Compound, Case, Functional, Remark, Result
incoming O atom adsorbed on Rh(111) with 3.0 CH2CHCH2 per nm² already on the surface, 1.01 nm² surface supercell, r²SCAN+rVV10//rev-vdW-DF2, the same calculation in rev-vdW-DF2 missed its lab check on clean surfaces; the slab's lower magnetic state isn't used, formation energy (against H2O(g) and H2(g)) 0.17 eV; change in adsorption energy from the clean surface (positive if weaker) 0.00 eV
fluorine substituting for oxygen in amorphous InGaZnO4 with a low density of 5.24 g/cm³, "original site bonds O–Ga 1.82 Å, O–Zn 1.90 Å, O–In 2.11 Å, E_F = E_CBM, chemical potentials from ½F2 and ½O2", HSE06 hybrid DFT, a learned potential made the glass; not checked against measurements; one site in one model; in a larger cell the conduction band may take its electrons, formation energy (charge -1) -0.11 eV